Computed values

compound, symmetry, system, theory, work function φ [eV]
MgTiIn2, P4/mmm, (211) surface, DFT (PBEsol), 3.95
orthorhombic Ga8SiO14, Pmc21, (010) face, r2SCAN meta-GGA, 5.78